Calculated properties

| Compound | Space group | Case | Method | Remark | Energy of formation [eV/atom] | experiment |
|---|---|---|---|---|---|---|
| SiCO4 | P21 | - | PBE+D3 | - | -1.73 | - |
| HgMnSSe | R3m | - | PET-OMat-S (machine-learned potential) | - | -0.41 | - |
| LaFeAl2O6 | P4/mmm | - | PBEsol | doubtful: it includes the strain energy of another functional's geometry | -2.44 | - |
| VSe | P63/mmc | - | MS2 | not the ground state; doubtful: it includes the strain energy of another functional's geometry | -0.83 | - |
| HfMoN2 | P-6m2 | - | LDA | - | -1.32 | - |
| AgCu2Al | F-43m | - | PBEsol | - | -0.09 | - |
| BaAg5 | P6/mmm | - | MACE-MPA-0 (machine-learned potential) | - | -0.10 | - |
| La2V6Co11 | R-3m | - | PBE | - | -0.01 | - |
| Ti2MoN3 | Immm | - | PET-OMat-S (machine-learned potential) | - | -1.26 | - |
| Mn2HgSi | P4/mmm | - | PBEsol | doubtful: it includes the strain energy of another functional's geometry | 0.01 | - |
| TaRe | Cmmm | - | PBE+SOC | - | -0.19 | - |
| Ta2NbN3 | P-6 | - | PBE | - | -1.23 | - |
| CuHfTiSb3 | Pmm2 | - | PET-OMat-S (machine-learned potential) | - | -0.30 | - |
| Ga2AlPAs2 | P3m1 | - | PBEsol | - | -0.39 | - |
| ordered PdGe0.5Si0.5 | C222 | - | PBEsol | - | -0.30 | - |
| Au2InAs | Pmn2_1 | - | PBE | doubtful: it includes the strain energy of another functional's geometry | 0.02 | - |
| In4PAs2Sb | P3m1 | - | PBEsol | - | -0.13 | - |
| Ti3Mn3Sn2 | P-6m2 | - | revTPSS | doubtful: it includes the strain energy of another functional's geometry | -0.15 | - |
| WGeO4 | R-3m | - | r2SCAN | doubtful: two programs disagree under PBEsol | -1.72 | - |
| CsPbI2Br perovskite | P4/mmm | - | revPBE+D3(BJ) | - | -1.61 | - |
| NbTa2C3 | P-3m1 | - | r2SCAN | - | -0.72 | - |
| Ni6SbS2 | I4mm | - | PBE | - | -0.19 | - |
| LaIrSi3 | I4mm | - | PW91 | - | -0.83 | - |
| A-type scandium oxide | - | - | r2SCAN | doubtful: it includes the strain energy of another functional's geometry | -3.76 | Sc2O3 (Ia-3): formation enthalpy = -1906.7 kJ/mol (298 K) |
| Ga7P4As3 | R3m | - | LDA | - | -0.36 | - |
| TiNbN2 | Fd-3m | - | r2SCAN | doubtful: it includes the strain energy of another functional's geometry | -1.50 | - |
| Ba2SnTiO6 | P4/mmm | started as P4/mmm | r2SCAN | - | -2.93 | - |
| YScAl2O6 | I-42m | - | MACE-MPA-0+D3(BJ) (machine-learned potential) | - | -3.43 | - |
| Ga3B3N5As | P3m1 | - | SevenNet-l3i5 (machine-learned potential) | doubtful: it includes the strain energy of another functional's geometry | -0.38 | - |
| NaCaSb | P4/nmm | - | MACE-MPA-0 (machine-learned potential) | - | -0.67 | - |
| PbCd4Se5 | C2/m | - | PBEsol | - | -0.50 | - |
| InB5N6 | P-6m2 | - | LDA | doubtful: it includes the strain energy of another functional's geometry | 0.22 | - |